Computed values

1. K2LiAgPbO4 (Cm): DFT-r2SCAN (remark: doubtful) hole mass (harmonic mean over directions) 4.813 m_e
2. Pb3Sn2ZnTe6 (C2/m): DFT-r2SCAN (remark: doubtful) hole mass (harmonic mean over directions) 0.107 m_e
3. C8H4Cr2Te8P2 (Cmce, No. 64): r2SCAN+rVV10 (remark: doubtful) hole mass (harmonic mean over directions) 2.316 m_e
4. CaMgMo2N6 (P1, No. 1), -2% equibiaxial strain in (010): SCAN hole mass (harmonic mean over directions) 1.234 m_e